DFT results

[rev-vdW-DF2 on r²SCAN+rVV10 geometries] one Ni adatom on free-standing monolayer 1H-MoS2 with a 21.8° pentagon-heptagon tilt boundary containing S-S bonds (remark: not checked against measurements; a trap on the path costs more to leave; leaving the opening costs more): permeation barrier across the sheet, referenced to the landing site = 0.42 eV
[r²SCAN+rVV10] P21/c-phase ZrO2 with 6.25% of cation sites Gd, 3.12% of cation sites Si and 1.56% of O sites vacant to compensate charge, stress-free, one quasi-random Zr29Gd2SiO63 cell: Gd effective coordination number = 6.5, mean bond distance of Gd to its bonded neighbours = 2.281 Å, Zr effective coordination number = 6.5, mean bond distance of Zr to its bonded neighbours = 2.134 Å, Si effective coordination number = 4.0, mean bond distance of Si to its bonded neighbours = 1.675 Å
[scalar-relativistic MP2] an isolated pair of neutral Sc and I atoms, lowest electronic state found, relative to the separate atoms (remark: not checked against measurements): interaction energy at a separation of 2.2 Å = -2.198 eV
[PW6B95-D3(BJ)//ωB97X-D3(BJ)] post-reaction complex of the ligand exchange SiH2Cl2 + AlI3 → SiH2ClI + AlClI2 in the gas phase, singlet (remark: not checked against measurements): H − H(separated reactants) at 298 K = -39.3 kJ/mol
[r²SCAN+rVV10//rev-vdW-DF2] reaction EtCpH* → (EtCp)* + H* on Al-terminated RuAl(100), EtCpH: 1-ethylcyclopentadiene (remark: not checked against measurements): ΔEr (each adsorbed species calculated separately) = -0.01 eV
[ωB97M-V//ωB97X-D3(BJ)] gaseous AlMe2(dmae), name: (2-dimethylaminoethoxo)dimethylaluminium: C 2p character of the orbital vacated on vertical ionization = 51 %, O 2p character of the orbital vacated on vertical ionization = 32 %, H 1s character of the orbital vacated on vertical ionization = 8 %, C 2s character of the orbital vacated on vertical ionization = 5 %, root-mean-square orbital radius r_rms of the electron removed by vertical ionization = 2.1 Å
[rev-vdW-DF2//r²SCAN+rVV10] bare amorphous HfO2, etch step CHF3(g) → CF2 (near the surface, with no covalent bond to it) + F (on 1 Hf) + H (on 1 O) (CHF3 breaking its C-F bond), 1.19 nm² cell (remark: not checked against measurements; one patch of a glass that a learned potential made): intrinsic activation energy (relative to the adsorbed reactant) = 0.53 eV, transition-state energy relative to the separated reactants = -0.17 eV, reverse barrier = 0.23 eV
[r2SCAN] TiSi2 (Fddd), S trapped at a vacancy of Ti, S next to 4 Ti and 6 Si, one Si atom moved from its own site to a site of Ti: nearest S–Ti separation = 2.41 Å, nearest S–Si separation = 2.51 Å, off-centre distance of sulfur from the closest ideal silicon site (vacated) = 0.14 Å
[HSE06] LaRh6Ge4 (P-6m2), r2SCAN structure: mean Fermi velocity vF = 5.48 ×10⁵ m/s
[r²SCAN+rVV10] SiMe3(NHSiMe3) adsorbed on amorphous SiO2 with 2.1 OSiMe3 and 2.1 OH per nm², coverage 0.69 per nm², intact (remark: one small patch, and a learned potential made the glass; the surface is metastable, as it has a lower form): shortest hydrogen bond donated by the adsorbate's N-H group, H···O distance = 2.03 Å
[harmonic transition-state theory on r²SCAN+rVV10//rev-vdW-DF2] bond scission in C2H5* forming C2H4* + H* on Al-terminated θ-CuAl2(001) after preadsorption of 10.9 O atoms nm⁻², 1.46 nm² cell (remark: the same calculation in rev-vdW-DF2 missed its lab check on clean surfaces' barriers; the surface itself rearranges; the layer rearranges into a higher form than its reference, and a lower one may exist; the layer has a lower arrangement that the search missed; may include a further rebuilding of the surface): lg(k_rev/s⁻¹) at 300 °C, site-normalised, unit coverages = 3.8
[r2SCAN] amorphous indium gallium zinc oxide with an atomic ratio of In:Ga:Zn = 1:1:2, Zn atom (bonded to 4 O; 3.95 Å from the defect) at interstitial H (charge -1; as H on metal; nearest metals In at 1.8 Å, In at 2.0 Å, In at 2.9 Å, Zn at 3.0 Å and Zn at 3.0 Å) (remark: not checked against measurements; a learned potential made the glass; usually not the lowest form at this charge; includes a lasting rearrangement of the glass; without the cell's charged background, about 0.2 eV higher per unit of positive charge; with the core hole its sign may differ): initial-state ΔBE(Zn 1s) vs. the Zn mean in the defect-free film = -0.15 eV, Zn 1s BE shift (initial state only, same atom, defective minus pristine) = -0.18 eV
[transition-state theory on PBEsol with r²SCAN+rVV10's prefactor] a single Mo adatom on two layers of pseudomorphic Re on Ru(0001) (remark: not checked against measurements; the added element's arrangement is assumed): k_hop per path along the easiest direction (T = 25 °C) = 1.2e+06 s⁻¹, k_hop per path along the easiest direction (T = 100 °C) = 2.3e+07 s⁻¹, k_hop per path along the easiest direction (T = 250 °C) = 6.3e+08 s⁻¹, k_hop per path along the easiest direction (T = 400 °C) = 4e+09 s⁻¹
[RPBE ΔSCF on r²SCAN+rVV10 geometries] clean TiN(100), C atom (bonded to H, 2 C and Co; one of 2 alike) of intact adsorbed CoCp(CO)2, coverage 0.86 per nm² (remark: its lab check passed, but had no case like this; partly dissociated, with a bond stretched by over 18%): C 1s XPS peak position on a Fermi-referenced binding-energy scale calibrated with one measured line = 284.39 eV
[LAK + Landauer transport] Σ3 (110) twist grain boundary in fluorite NiSi2 (remark: the same calculation in r2SCAN missed its lab check on pure metals' clean boundaries): Sharvin-corrected specific resistance = 2.82 fΩ m², mean probability of electron backscattering at the interface = 59.5 %, Landauer conductance per unit area = 0.2107 ×10¹⁵ S/m²
[LDA] polar orthorhombic (Pca21) HfO2 with Gd on 6.25% of the cation sites and compensating vacancies on 1.56% of the O sites, (111) film at +3% biaxial strain, one quasi-random Hf30Gd2O63 cell, single domain, axis 1 the long one and 3 along the polarization as counted from fluorite (remark: not checked against measurements; functionals disagree widely): piezoelectric modulus d33,f of a laterally clamped film along the surface normal = 1.49 pm/V
[PBEsol + SOC + Boltzmann transport] F/Ir(111) (fcc) with one F adatom per cell, 102 Å² surface cell (remark: the same calculation in r2SCAN missed its lab check): complement of the specularity parameter, 1 - p (0 for specular scattering) = 0.590, Δρ·d per surface, thick-film limit = 3.68 μΩ cm nm, diffuse-scattering cross-section of a single defect = 9.7 Å², excess ρ·t over the clean surface for a normalized defect density of 1 nm⁻² = 0.61 μΩ cm nm
[optB88-vdW//rev-vdW-DF2] adsorbed Mo(CO)6 on Mo(111) (remark: the same calculation in rev-vdW-DF2 missed its lab check): adsorbate binding energy (negative = attractive) = -4.12 eV, E_form using solid Mo and CH4, H2O and H2 gases as references = 6.60 eV
[r2SCAN] amorphous indium gallium zinc oxide with an atomic ratio of In:Ga:Zn = 1:4:1, O atom (bonded to 2 In and 1 Ga; 3.02 Å from the defect) at interstitial H (charge +1; as a hydroxyl; nearest metals Ga at 2.5 Å, In at 2.7 Å, Ga at 2.8 Å, In at 3.1 Å and Ga at 3.2 Å) (remark: such values missed their lab check; a learned potential made the glass): ¹⁷O quadrupolar coupling constant C_Q = 4.46 MHz, η (EFG) = 0.36
[r2SCAN] As substituting for Si at the coincidence interface of tetragonal WSi2(110) with Si-terminated 3C-SiC(111), most stable site, one solute atom per 0.71 nm², matched at 4:9 surface cells, rotated by 0.2°, SiC strained by -1.7% and -2.5% (remark: an idealized interface, with no sites tried inside the SiC): nearest Si neighbor distance of the As solute = 2.33 Å, nearest W neighbor distance of the As solute = 2.63 Å, Bader charge of solute As = -0.80 e, μ_Hirshfeld(As solute) = 0.00 μ_B, Voronoi cell volume of the As solute = 15.7 Å³
[DD-RSH-CAM] 2H-MoS2 (P63/mmc), interstitial Si: r_min(Si–S), charge state q = -2 = 1.94 Å
[r2SCAN] (Mg, V)-codoped w-AlN with Mg on 4.17% and V on 2.08% of cation sites, stress-free, one quasi-random Al45Mg2VN48 cell, single domain (remark: the same calculation in r2SCAN+rVV10 missed its lab check): piezoelectric strain constant d33 = 5.5 pm/V, piezoelectric strain constant d31 = -2.2 pm/V, piezoelectric strain constant d15 = -2.4 pm/V, thin-film piezoelectric coefficient d33,f along c, substrate-clamped = 4.19 pm/V
[ωB97M-V with measured sublimation enthalpies and rev-vdW-DF2's formation energy of the solid] the reaction Mo(PF3)6(g) + Si2Cl6(g) + 3 H2(g) → MoSi2(s) + 6 PF3(g) + 6 HCl(g) (remark: this method missed its lab check): change in enthalpy on reaction, ΔH, at 298 K = 5.19 eV
[a collision-limit estimate on PBE0-D3(BJ)] the gas-phase reaction TiF(OMe)3 → TiF(OMe)2 + OMe (remark: not checked against measurements): log10(k∞,max/s⁻¹) at 200 °C = -21.7, log10(k∞,max/s⁻¹) at 300 °C = -14.4, log10(k∞,max/s⁻¹) at 400 °C = -9.2
[PBE0-D3(BJ)//ωB97X-D3(BJ)] gaseous SbH2Et, name: ethyldihydridoantimony (remark: not checked against measurements): ionization energy without geometry relaxation = 8.90 eV, adiabatic ionization energy (AIE) = 8.44 eV
[r2SCAN] the (22-45)[1-100] symmetric tilt grain boundary in hcp Hf (remark: not checked against measurements): perfect-crystal cleavage energy for the planes of the boundary = 4.35 J m-2
[rev-vdW-DF2] Ni3Si2 (Cmcm): volume = 11.4 Å³/atom
[r²SCAN+rVV10] O_ad on free-standing puckered single-layer GeS (remark: the same atoms are lower as another defect; one charge is never the lowest in HSE06 (negative U); such values missed their lab check): charge-state transition level (0/-) referenced to the VBM = 1.97 eV, charge-state transition level (0/-) under the CBM = 0.01 eV, absolute (0/-1) transition level (vacuum level = 0) = -3.36 eV
[binary-encounter-Bethe (BEB) theory on Hartree-Fock orbitals with an ωB97M-V threshold] gaseous TaF5(NCMe), name: (acetonitrile)pentafluorotantalum (remark: not checked against measurements; its ionization threshold is unsure; Hartree-Fock's electronic state may differ from DFT's): Maxwellian electron-impact ionization rate coefficient at Te = 2 eV = 3.2e-17 m³/s, Maxwellian electron-impact ionization rate coefficient at Te = 3 eV = 5.3e-16 m³/s, Maxwellian electron-impact ionization rate coefficient at Te = 5 eV = 6.3e-15 m³/s, Maxwellian electron-impact ionization rate coefficient at Te = 10 eV = 5.3e-14 m³/s
[HSE06] theta-Al2O3 (C2/m), vacancy of Al next to a vacancy of O, charge -2, spin 1/2, on the Al site with 4 O at a mean 1.77 Å and the O site with 3 Al at a mean 1.83 Å, about Cs symmetry, nucleus: O with 4 Al at 1.81 to 2.02 Å, 1.99 Å from the atom with the most spin: oxygen-17 hyperfine interaction tensor eigenvalue closest to zero = -84.0 MHz, ¹⁷O HFC principal value Aii (second largest in magnitude) = -84.1 MHz, largest-magnitude principal value of the ¹⁷O hyperfine tensor = -108 MHz, A_iso^core(¹⁷O) = 4.88 MHz
[PBE0-D3(BJ)/SMD//B3LYP-D4 with no outer waters and a literature proton hydration energy] reaction [Al(OH)2(H2O)3]⁺(aq) ⇌ [Al(OH)3(H2O)2](aq) + H⁺(aq) (remark: the same calculation in ωB97M-V/SMD missed its lab check; the method's mean absolute error on like measurements is 4.1 log units): pKa (25 °C) = 3.1
[r²SCAN-D4/SMD//B3LYP-D4] aqueous Si–N bond cleavage by HF and H3O⁺ at a Si(OH)-NH corner site of the Si4(NH)6 cage model of silicon nitride (other corners H-terminated), 3 further explicit waters, etchant at 1 mol/L, its parts already together, direct path with no adduct (remark: this method missed its lab check): Gibbs free energy of the reactant complex relative to the separated reactants at 25 °C = -32.1 kJ/mol, ΔGTS vs. isolated reactants (Si–F formation + Si–N scission, T = 25 °C) = -16.9 kJ/mol, relative free energy of the product complex (PC) at 25 °C, with the sum of the isolated reactants set to zero = -155.3 kJ/mol